Calculated properties

Crystal, Space group, Theory, Electronic contribution to the dielectric constant, Ionic dielectric constant, Index of refraction (n), Linear birefringence, Normal-incidence reflectance below the band gap, Electronic polarizability volume [Å³ per formula unit]
trigonal La1 O6 Rh1 Te1, #163, r2SCAN, 4.62, 9.11, 2.15, 0.255, 0.133, 16.1
cubic Ge1 Si7, #215, r2SCAN, 12.0, 0.00, 3.47, 0.000, 0.305, 30.7